Calculated properties

According to AM05, TiRhCu (space group I4mm, #107) (remark: doubtful: it includes the strain energy of another functional's geometry) has an enthalpy of formation of -0.46 eV atom⁻¹.
At the SevenNet-0 (machine-learned potential) level, Nb5WMn4 (space group P4/mmm) shows an enthalpy of formation of -0.14 eV atom⁻¹.
At the r²SCAN level, ScNi4Pt (space group Cmmm, #65) (remark: doubtful: a missing or small moment may come from starting with too little spin, or none) shows an enthalpy of formation of -0.38 eV atom⁻¹.
At the r²SCAN level, MgZnGa4Se6Te2 (space group C2) shows an enthalpy of formation of -0.73 eV atom⁻¹.
According to optB88-vdW, CoNi5 (space group Cmmm, #65) (remark: doubtful: it includes the strain energy of another functional's geometry) has an enthalpy of formation of 0.00 eV atom⁻¹.
According to PET-OMAD-S (machine-learned potential), Ru3PtZn (space group C2/c, #15) has an enthalpy of formation of 0.04 eV atom⁻¹.
At the r²SCAN+D3(BJ) level, InAlSe3 (space group R3m, #160) shows an enthalpy of formation of -0.82 eV atom⁻¹.
According to HSE06, TiPd8 (space group I4/mmm) (remark: doubtful: it includes the strain energy of another functional's geometry) has an enthalpy of formation of -0.44 eV atom⁻¹.
According to PBEsol, Sc3Au2Al2Zn2 (space group Cm, #8) has an enthalpy of formation of -0.62 eV atom⁻¹.
At the PET-OMat-S (machine-learned potential) level, Ag3Cu2 (space group P4/mmm, #123) shows an enthalpy of formation of 0.05 eV atom⁻¹.
According to PET-MAD-S 1.6 (machine-learned potential), Pb2CdS3 (space group Imm2, #44) has an enthalpy of formation of -0.70 eV atom⁻¹.
According to MACE-MPA-0 (machine-learned potential), CoIr5Cu2Al6 (space group Pm, #6) has an enthalpy of formation of -0.22 eV atom⁻¹.
According to r²SCAN, PdGaO2 (space group R-3m) has an enthalpy of formation of -1.43 eV atom⁻¹.
At the PBEsol level, KNi2Sb2P2 (space group Immm, #71) shows an enthalpy of formation of -0.26 eV atom⁻¹.
According to MACE-MPA-0 (machine-learned potential), LaCu2Zn4 (space group I4/mmm, #139) has an enthalpy of formation of -0.20 eV atom⁻¹.
At the MACE-MPA-0+D3(BJ) (machine-learned potential) level, YAgSSe (space group P21, #4) shows an enthalpy of formation of -1.36 eV atom⁻¹.
According to HSE06, K3H2F (space group Immm, #71) has an enthalpy of formation of -1.08 eV atom⁻¹.
According to r²SCAN+SOC, SrAg2Al2 (space group P4/nmm, #129) (remark: doubtful: it includes the strain energy of another functional's geometry) has an enthalpy of formation of -0.26 eV atom⁻¹.
At the OFR2 level, Cr4Ru (space group I4/m, #87) shows an enthalpy of formation of 0.10 eV atom⁻¹.
According to r²SCAN+rVV10, a 2D slab of Sn3Pt2S10 (space group C2/m, #12) (1 layer) has an enthalpy of formation of -0.51 eV atom⁻¹.
At the r²SCAN level, a 2D slab of Ti2Mo3S10 (space group Cm, #8) (1 layer) (remark: doubtful: it includes the strain energy of another functional's geometry) shows an enthalpy of formation of -1.10 eV atom⁻¹.
At the OFR2 level, Sr2Ca2MgCdP4 (space group Cm, #8) shows an enthalpy of formation of -1.10 eV atom⁻¹.
According to PET-MAD-S 1.6 (machine-learned potential), Ba2ZnNAs (space group P21/m, #11) has an enthalpy of formation of -0.97 eV atom⁻¹.
At the r²SCAN+D4 level, Ag2InBS4 (space group I-4, #82) shows an enthalpy of formation of -0.51 eV atom⁻¹.
According to PET-OMAD-S (machine-learned potential), Mg2Rh5AlB2 (space group P4/mbm, #127) has an enthalpy of formation of -0.72 eV atom⁻¹.
At the optB88-vdW level, Rb3K2CuAs2 (space group R-3m) shows an enthalpy of formation of -0.44 eV atom⁻¹.
According to rVV10, In2SeS (space group Pmn21, #31) has an enthalpy of formation of -0.54 eV atom⁻¹.
At the r²SCAN+D3(BJ) level, Hf4SnS10 (space group C2/m, #12) shows an enthalpy of formation of -1.61 eV atom⁻¹.
At the r²SCAN+SOC level, Zr5Ti3Pd2Au2 (space group Imm2) shows an enthalpy of formation of -0.43 eV atom⁻¹.
According to r²SCAN, CaO2 (space group C2/c) has an enthalpy of formation of -2.16 eV atom⁻¹. In the lab, CaO2 (I4/mmm) shows a formation enthalpy of -157.4 kcal/mol.
At the LDA level, Ag8Sn3 (space group C2/m, #12) (remark: doubtful: it includes the strain energy of another functional's geometry) shows an enthalpy of formation of 0.01 eV atom⁻¹.
According to rVV10, a 2D slab of HfPt3S8 (space group C2/m, #12) (1 layer) has an enthalpy of formation of -0.61 eV atom⁻¹.